Calculated properties

r2SCAN+U run on AlCaCoLaO6 (space group No. 146) finished: ρ = 5.70 g/cm^3, decomposition energy (negative if stable) = 60 meV atom⁻¹
r2SCAN run on BaCu2F8 (space group No. 97) finished: ρ = 3.87 g/cm^3, decomposition energy (negative if stable) = 90 meV atom⁻¹, cohesion energy = 3.84 eV/atom
r2SCAN run on AgBr3Cs (space group No. 140) finished: ρ = 4.92 g/cm^3, cohesion energy = 2.61 eV/atom, DOS at the Fermi level = 0.20 per eV per atom
r2SCAN run on FeSeTe (space group No. 31) finished: ρ = 7.72 g/cm^3, decomposition energy (negative if stable) = 116 meV atom⁻¹, cohesion energy = 3.31 eV/atom
r2SCAN run on P4Ru6Zr (space group No. 187) finished: ρ = 9.08 g/cm^3, decomposition energy (negative if stable) = 12 meV atom⁻¹, cohesion energy = 5.96 eV/atom, DOS at the Fermi level = 0.36 per eV per atom
r2SCAN run on GaGePdRhU (space group No. 129) finished: ρ = 10.77 g/cm^3, decomposition energy (negative if stable) = 19 meV atom⁻¹, cohesion energy = 5.03 eV/atom, DOS at the Fermi level = 0.83 per eV per atom
r2SCAN run on AgAsBa (space group No. 187) finished: ρ = 6.33 g/cm^3, decomposition energy (negative if stable) = 25 meV atom⁻¹, cohesion energy = 3.51 eV/atom
r2SCAN run on KBaLaTeO6 (space group P21) finished: ρ = 5.66 g/cm^3, decomposition energy (negative if stable) = -22 meV atom⁻¹, cohesion energy = 5.05 eV/atom
r2SCAN+rVV10 run on KAgTe (space group P63/mmc) finished: ρ = 4.95 g/cm^3, decomposition energy (negative if stable) = -32 meV atom⁻¹, cohesion energy = 2.94 eV/atom
r2SCAN run on N5PU2 (space group No. 36) finished: ρ = 9.76 g/cm^3, decomposition energy (negative if stable) = 156 meV atom⁻¹, cohesion energy = 6.00 eV/atom
r2SCAN+D4 run on Cl3P (space group No. 62) finished: ρ = 2.00 g/cm^3, decomposition energy (negative if stable) = -97 meV atom⁻¹
r2SCAN+U run on ramsdellite MnO2 (space group No. 62) finished: ρ = 4.83 g/cm^3 [experiment: density 4.874 g/cm³ (ramsdellite, from unit cell)]
r2SCAN+U run on V3O5 (space group P2/c) finished: ρ = 4.69 g/cm^3, decomposition energy (negative if stable) = -13 meV atom⁻¹ [experiment: density 4.73 g/cm³]
r2SCAN run on Li3BN2 (space group C2/m) finished: ρ = 1.79 g/cm^3, decomposition energy (negative if stable) = 19 meV atom⁻¹, cohesion energy = 4.36 eV/atom [experiment: Li3BN2 (α, tetragonal, P42212): density 1.75 g/cm³ (experimental density)]
vdW-DF3-opt2 run on AuSTl (space group No. 63) finished: ρ = 8.99 g/cm^3
r2SCAN run on Ba3Gd4O9 (space group No. 155) finished: ρ = 6.95 g/cm^3, decomposition energy (negative if stable) = 33 meV atom⁻¹, cohesion energy = 6.34 eV/atom
r2SCAN+U run on Cl4IKTi2 (space group No. 12) finished: ρ = 2.84 g/cm^3, decomposition energy (negative if stable) = 80 meV atom⁻¹
r2SCAN+rVV10 run on trirutile F6Fe2Li (space group No. 136) finished: ρ = 3.98 g/cm^3, decomposition energy (negative if stable) = -26 meV atom⁻¹, cohesion energy = 4.60 eV/atom
r2SCAN run on Cu2O4Th (space group No. 88) finished: ρ = 8.44 g/cm^3, decomposition energy (negative if stable) = 80 meV atom⁻¹, cohesion energy = 5.74 eV/atom
r2SCAN run on Cs3Nb4S8 (space group No. 174) finished: ρ = 4.77 g/cm^3, cohesion energy = 4.81 eV/atom, DOS at the Fermi level = 0.26 per eV per atom
r2SCAN+U run on Fe5CrO8 (space group C2/m) finished: ρ = 5.11 g/cm^3, decomposition energy (negative if stable) = 5 meV atom⁻¹
PBE run on CuScZnZr (space group No. 216) finished: ρ = 6.08 g/cm^3, decomposition energy (negative if stable) = 55 meV atom⁻¹, cohesion energy = 3.97 eV/atom, DOS at the Fermi level = 0.89 per eV per atom
r2SCAN run on ScCoGe (space group Pnma) finished: ρ = 6.35 g/cm^3
r2SCAN run on Zr2SnC MAX phase (space group P63/mmc) finished: ρ = 7.19 g/cm^3, decomposition energy (negative if stable) = -17 meV atom⁻¹, cohesion energy = 6.44 eV/atom, DOS at the Fermi level = 0.39 per eV per atom [experiment: density 7.2 g/cm³ (theoretical density from lattice parameters)]
r2SCAN+U run on Br3MnNa (space group No. 148) finished: ρ = 3.79 g/cm^3, decomposition energy (negative if stable) = 20 meV atom⁻¹
r2SCAN run on CuTcO4 (space group R3) finished: ρ = 3.01 g/cm^3, decomposition energy (negative if stable) = 89 meV atom⁻¹, cohesion energy = 4.78 eV/atom
r2SCAN+U run on Li8Mn2O16Pt3Ru (space group No. 1) finished: ρ = 6.16 g/cm^3, decomposition energy (negative if stable) = 63 meV atom⁻¹
HSE06 run on UAs2 (space group Cmmm) finished: ρ = 8.44 g/cm^3
r2SCAN+U run on LiNiO4V (space group No. 74) finished: ρ = 4.36 g/cm^3 [experiment: LiNiO4V (spinel, Fd-3m): density 4.328 g/cm³ (X-ray density)]
r2SCAN run on Ge6LaY2 (space group No. 115) finished: ρ = 6.26 g/cm^3, decomposition energy (negative if stable) = 49 meV atom⁻¹, cohesion energy = 4.60 eV/atom, DOS at the Fermi level = 0.38 per eV per atom
PBE run on LaRhTe (space group No. 62) finished: ρ = 8.24 g/cm^3, cohesion energy = 5.25 eV/atom, DOS at the Fermi level = 0.08 per eV per atom
r2SCAN run on CrRu2Sb (space group No. 225) finished: ρ = 10.44 g/cm^3, decomposition energy (negative if stable) = 4 meV atom⁻¹, cohesion energy = 4.76 eV/atom, DOS at the Fermi level = 0.77 per eV per atom